Simulation summary

formula & symmetry & system & method & remark & result \\
\hline
gaseous BEtCl2 & - & - & PBE0-D3(BJ) & - & d_B-C (central atom-ligand bond) 1.556 Å; d_B-Cl (central atom-ligand bond) 1.749 Å; IAO partial charge of the central B atom 0.24 e; q$_{Bader}$(B), central atom 2.02 e \\
bare RuAl(110) & - & C atom (in C5MoO5; bonded to O and Mo, and to 2 Ru of the surface; one of 2 alike) of reacted Mo(CO)6 (split into C5MoO5 (on Al and Ru) and CO (on Al and Ru)), coverage 1.00 per nm² & r2SCAN+rVV10 & other products may be lower & d(C–O) 1.23 Å; d(C–Mo) 2.04 Å; shortest C(adsorbate)–Ru(surface) bond length 2.15 Å; longest C–Ru bond length to the surface 2.35 Å; height above the topmost non-hydrogen atom of the adsorbate-free surface 1.8 Å \\
Ta & Im-3m & free-standing 0.44 nm diameter [110] nanowire, 4 atoms per repeat & DFT (r2SCAN) & its spin cancels within each atom; magnetic here, unlike the bulk, perhaps spuriously; another spin state competes & largest local magnetic moment on any atom 0.00 Bohr magnetons \\
H_i in a-In-Ga-Zn-O (In:Ga:Zn = 2:1:2) & - & realization no. 1 of the 161-atom cell & HISS + transition-state theory with r2SCAN prefactors & a learned potential made the glass; the activation energy is too high, to judge by measurements & effective activation energy of defect diffusion, charge state +1, 100 to 400 °C 1.14 eV; log10 of the diffusion pre-exponential factor D$_{0}$ in cm²/s, charge state +1, 100 to 400 °C -1.2 \\